1. RbBe₂NpCl₈ [No. 148]: r2SCAN+rVV10 magnetisation 0.16 T